rhombohedral lanthanum aluminate (No. 167), temperature: 600 by Boltzmann equation in r²SCAN -> mean lattice thermal conductivity in r2SCAN at 600 K 5.5 W/(m K), lattice thermal conductivity in its worst direction at 600 K by the Boltzmann equation in r2SCAN 5.23 W/(m K), ratio of the best direction's lattice thermal conductivity to the worst's at 600 K by the Boltzmann equation in r2SCAN 1.17, mean width of the phonons, as a share of their frequency, at 600 K by the Boltzmann equation in r2SCAN 4.60 %, share of the lattice thermal conductivity that is tunnelling between modes at 600 K by the Boltzmann equation in r2SCAN 18.00 %
orthorhombic Al2BeSiO6 (No. 62), temperature: 600 by Boltzmann equation in r²SCAN -> mean lattice thermal conductivity in r2SCAN at 600 K 8.4 W/(m K), lattice thermal conductivity in its worst direction at 600 K by the Boltzmann equation in r2SCAN 7.50 W/(m K), ratio of the best direction's lattice thermal conductivity to the worst's at 600 K by the Boltzmann equation in r2SCAN 1.30, mean width of the phonons, as a share of their frequency, at 600 K by the Boltzmann equation in r2SCAN 1.80 %, share of the lattice thermal conductivity that is tunnelling between modes at 600 K by the Boltzmann equation in r2SCAN 19.00 %
tetragonal actinium tantalum oxide (AcTaO4) (No. 88), temperature: 600 by Boltzmann equation in r²SCAN -> mean lattice thermal conductivity in r2SCAN at 600 K 1.76 W/(m K), lattice thermal conductivity in its worst direction at 600 K by the Boltzmann equation in r2SCAN 1.66 W/(m K), ratio of the best direction's lattice thermal conductivity to the worst's at 600 K by the Boltzmann equation in r2SCAN 1.09, mean width of the phonons, as a share of their frequency, at 600 K by the Boltzmann equation in r2SCAN 5.30 %, share of the lattice thermal conductivity that is tunnelling between modes at 600 K by the Boltzmann equation in r2SCAN 25.00 %